According to DFT-LDA, VWN2 [P-6m2] (remark: doubtful: it includes the strain energy of another functional's geometry) has an E_f of -1.35 eV/atom. At the DFT-LDA level, trigonal Ge₂As₂Te₅ [P3̄m1] ((0001) plane strained biaxially by +2.4%) shows a mean atomic volume of 26.5 A^3/atom. At the GGA-PBEsol level, rhombohedral Ga₃AlAs₄ [R3m] (uniaxially strained by +1% along [11̄00]) shows a mean atomic volume of 22.8 A^3/atom. At the r²SCAN level, SnGe4SeTe4 [Cm] (+2% biaxial strain in the (010) plane) shows a mean atomic volume of 29.0 A^3/atom. At the GGA-PBEsol level, tetragonal Ba₂HfTe₄ [I4/mmm] ((001) plane strained biaxially by +1.6%) shows an elastic strain energy of 4.862 meV atom⁻¹ and a mean in-plane stress σ_∥ (positive = tensile) of 1.310 GPa. According to GFN1-xTB (tight binding), a freestanding sheet of WMoS₄ (remark: without LO-TO splitting) has a highest Γ-point phonon frequency of 433 cm⁻¹. At the GW (G₀W₀@PBE) level, tetragonal PbTiO3 [P4mm] shows a calculated smallest valence-to-conduction band gap at the same k-point of 3.896 eV. According to LAK, Sc2GaN3 [C2/m] has a mean atomic volume of 11.0 A^3/atom.